Computed values

According to DFT (r2SCAN), monoclinic In8Al4P6Sb5As (Cm) has an energy of mixing from In4Al2P3As3 and In4Al2P3Sb3 in the P3m1 structure of 5.650 meV/atom.